{"formula": "InGaZnO₄ in the amorphous phase", "case": "Ga atom (bonded to 4 O; 2.38 Å from the defect) at interstitial H (charge -1; as a hydroxyl; nearest metals Zn at 2.2 Å, Ga at 2.4 Å, Ga at 2.6 Å, In at 2.7 Å and Ga at 3.1 Å)", "xc": "r2SCAN", "remark": "such values missed their lab check; a learned potential made the glass; the structure isn't a minimum in HSE06; metals trap two of the electrons, and in HSE06 such forms are almost never as stable as charge +1; includes a lasting rearrangement of the glass; the sign means little, as η is near 1", "⁷¹Ga quadrupole coupling C_Q (eQV_zz/h) [MHz]": -10.3, "electric field gradient asymmetry parameter": 0.91}